cubic yttria, Si dopant on an Y site adjacent to a N dopant on an O site, charge -1, spin 1/2, on the Y site with 6 O at a mean 2.28 Å, about C1 symmetry by r²SCAN on HSE06 geometries (remark: this charge is never the stable one) -> N↑ − N↓ summed over all N atoms 0.00 electrons, N↑ − N↓ summed over all O atoms 0.38 electrons, N↑ − N↓ summed over all Si atoms 0.01 electrons, N↑ − N↓ summed over all Y atoms 0.61 electrons
single Mg atom on freestanding 1H-WSe2 monolayer with two adjacent Se vacancies in the top Se layer by RPBE on r²SCAN+rVV10 geometries (remark: the same calculation in r2SCAN+rVV10 missed its lab check) -> E_ads at the most favorable site, referenced to the isolated atom, positive for binding 0.73 eV, relative energy of the permeation transition state (reference: isolated atom) 2.87 eV, energy of the lowest-energy site referenced to the adatom on the pristine sheet -0.78 eV, energy of the penetration transition state referenced to the adatom on the pristine sheet 2.82 eV
Si2H6* + Cl* ⟶ SiH3SiH2* + HCl* on the mixed Ni-Si termination of NiSi(010) with axes b < a < c by harmonic transition-state theory on optB88-vdW//rev-vdW-DF2 (remark: the same calculation in rev-vdW-DF2 missed its lab check on barriers; the barrier may be far too high, as the path may not begin at the reactant's lowest pose) -> log₁₀(k_−1/s⁻¹), reverse step, per site with θ = 1 for each reacting adsorbate, T = 300 °C 9.9
F adatom on freestanding monolayer 2H-WS2 under 2% biaxial tensile strain by HSE (remark: not checked against measurements) -> binding energy of the free neutral atom to the sheet (positive if bound) 0.98 eV
amorphous Ga-Zn oxide (Ga:Zn = 2:1), Ga atom (bonded to 4 O; 3.99 Å from the defect) at an O vacancy holding one H (charge +1; as H on metal; the missing O was bonded to 3 Ga; nearest metals Ga at 1.6 Å, Ga at 2.2 Å, Ga at 2.7 Å, Zn at 3.2 Å and Ga at 3.5 Å) by LAK on r²SCAN geometries (remark: such values missed their lab check; a learned potential made the glass) -> ⁷¹Ga quadrupole coupling constant (C_Q) 23.6 MHz
amorphous Al3O3N, reaction Al-O + HCl → Al-Cl + H-O of one molecule with one Al-O bond, mean over 3 typical bonds by r²SCAN on r²SCAN+rVV10 geometries (remark: the same calculation in r2SCAN+rVV10 missed its lab check on reaction energies; a learned potential made the glass; the search is unsure in glasses with a metal; many such bonds gave no path; at some sites the attacked bond doesn't fully break) -> product-state energy with the free molecule plus empty glass as the zero of energy (negative = more stable) 2.88 eV
ferroelectric orthorhombic hafnia, Sc dopant on a Hf site adjacent to a N dopant on an O site, charge +3, spin 1/2, on the O site with 3 Hf at a mean 2.10 Å, about C1 symmetry, nucleus: Hf with 7 O at 2.08 to 2.30 Å, 3.05 Å from the atom with the most spin by HSE (remark: the electron may be partly the host's own; the isotropic part lacks core polarization) -> ¹⁷⁷Hf A-tensor eigenvalue of smallest magnitude 22.8 MHz, principal component of A(¹⁷⁷Hf) with the second-largest magnitude 22.8 MHz, ¹⁷⁷Hf HFC principal value A_ii (greatest in magnitude) 32.6 MHz
wurtzite AlN (P63mc), Fe on Al's site, charge 0, spin 5/2, about C3v symmetry, nucleus: N with 3 Al at 1.88 to 1.89 Å and 1 Fe at 1.95 Å, 1.95 Å from the atom with the most spin, mean of 3 alike by r²SCAN on HSE06 geometries (remark: in a test radical the isotropic part was over 25% off the all-electron value) -> a_iso(¹⁴N) 4.83 MHz, dipolar hyperfine coupling T of ¹⁴N (A∥ = A_iso + 2T) 0.93 MHz
hydroxylated rutile SnO2(110) with 4.7 terminal and 4.7 bridging OH groups per nm², reaction O-Sn(NMe2)3* + O3 → O-Sn(NMe2)2(NMeCH2-OOOH)* (oxidant's insertion; following O-H* + Sn(NMe2)4 → O-Sn(NMe2)3* + HNMe2; the grafted Sn is bonded to one O and one OH of the surface), 1.29 nm² cell by transition-state theory on RPBE//r²SCAN+rVV10 (remark: not checked against measurements; one determinant describes ozone poorly; sensitive to the slab's thickness; the starting surface has a lower form) -> log10 of the rate constant in s⁻¹ from an intermediate at 100 °C 4.3, log10 of the rate constant in s⁻¹ from an intermediate at 200 °C 5.8, log10 of the rate constant in s⁻¹ from an intermediate at 300 °C 6.8, log10 of the rate constant in s⁻¹ from an intermediate at 400 °C 7.5
ZnO (wurtzite), Mn content 33.3% of cation sites, stress-free, one quasi-random Zn32Mn16O48 cell, uniform polarization reversal through the layered hexagonal structure by r²SCAN+rVV10 (remark: an electronic state is unsure; a structure has almost no gap, so the k-mesh may be too coarse) -> computed band gap E_g (at the transition state) 0.0 eV
bixbyite indium(III) oxide, Li dopant on an In site, C2-symmetric In site, charge +1, 1 unpaired electron, no free-carrier scattering, 1e20 defects/cm³ by HSE06 (partly with r²SCAN force constants) + T-matrix and Boltzmann transport (remark: the same calculation in r2SCAN missed its lab check on dopants that give free carriers; the defect's scattering is probably a little low; leaves out scattering by the defect's spin or reorientation; rough, as an atom is too loosely held to be harmonic) -> mean phonon-defect scattering rate at 0.5 THz (force-constant perturbation only) 0.11 ns⁻¹, mean phonon-defect scattering rate at 1 THz (force-constant perturbation only) 2.2 ns⁻¹, mean phonon-defect scattering rate at 1.5 THz (force-constant perturbation only) 53 ns⁻¹, mean phonon-defect scattering rate at 2 THz (force-constant perturbation only) 75 ns⁻¹, mean phonon-defect scattering rate at 3 THz (force-constant perturbation only) 130 ns⁻¹, mean phonon-defect scattering rate at 4 THz (force-constant perturbation only) 130 ns⁻¹
hydroxylated monoclinic ZrO2(-111), with 4.5 bridging OH per nm², band of the Hf-Cl stretch of Cl bonded to Hf (one mode per cell) at the reacting site after the step O-HfCl3* + H2O → O-HfCl2(OH)* + HCl (earlier: HfCl4 binds at O-H and loses Cl as HCl), 1.3 nm² cell by r²SCAN+rVV10 (remark: the product may have lower forms) -> average length of the bonds undergoing the stretching vibration 2.384 Å, bond-projected interatomic force constant in Cartesian coordinates 10.8 eV/Å²
amorphous SiO2 with 4.1 OH per nm², band of the antisymmetric Si-C stretch of CH3 bonded to Si (mixed with the rock of CH3 bonded to Si; skeletal bend at Si bonded to two C, N and O; one mode per cell) at the reacting site after the step O-H* + SiMe3(NC4H8) → O-SiMe2(NC4H8)* + CH4, 1.5 nm² cell by r²SCAN+rVV10 (remark: such values missed their lab check in r2SCAN+rVV10; one small patch, and a learned potential made the glass; the product may have lower forms) -> harmonic frequency 806 cm-1, harmonic wavenumber with deuterium substituted for hydrogen 725 cm-1
hexagonal tantalum disilicide (P6222), C40 structure, in tension along [0001], other stresses relaxed by r²SCAN -> energy relative to the unstrained structure at 1% tensile strain 1.9 meV per atom, energy relative to the unstrained structure at 2.5% tensile strain 11.6 meV per atom, energy relative to the unstrained structure at 5% tensile strain 42.5 meV per atom, energy relative to the unstrained structure at 7.5% tensile strain 87.5 meV per atom, energy relative to the unstrained structure at 10% tensile strain 143.9 meV per atom, energy relative to the unstrained structure at 12.5% tensile strain 210.1 meV per atom
cubic carbon (Fd-3m), substitutional In impurity, charge 0, spin 1/2, about C3v symmetry, nucleus: C with 4 C at 1.52 to 1.54 Å, 3.66 Å from the atom with the most spin, mean of 3 alike by r²SCAN on HSE06 geometries (remark: in a test radical the isotropic part was over 25% off the all-electron value) -> isotropic ¹³C hyperfine coupling constant 7.22 MHz, axial component b of the carbon-13 hyperfine tensor (A∥ = a + 2b) 1.76 MHz
an extra Ir atom in amorphous ZrSiO4, charge +1, mean over cells by r²SCAN (remark: not checked against measurements; a learned potential made the glass) -> migration barrier over 10 Å from the lowest-energy site 2.44 eV